Computed values

Within PBEsol ΔSCF on r2SCAN+rVV10 geometries, a surface O atom (bonded to H and Hf, and to Hf of the adsorbate; donating an H bond to O; level with the adsorbate-free surface's top heavy atom) beside intact adsorbed HfCp(NMe2)3 on amorphous HfO2 with 6.7 OH groups/nm² (coverage 0.84 per nm²) (remark: its lab check passed, but had no case like this; one small patch, and a learned potential made the glass; at best metastable, as a reacted form is lower; a bond of the surface opens) is found to have an O 1s BE (vs. E_vac of the adsorbate-free surface, one-point calibration to experiment) of 535.53 eV and an O 1s core-level shift with respect to the substrate line of 1.01 eV. The non-close-packed step running along [11-2] on the (111) surface of Rh [No. 225] (unreconstructed, one layer high, from the vicinal (243) surface with terraces 8.0 Å wide) was studied in RPBE on rescaled PBEsol geometries (remark: the same calculation in r2SCAN+rVV10 missed its lab check), where its E_step per period along the step equals 846 meV and its step energy per unit length equals 179.5 meV/Å.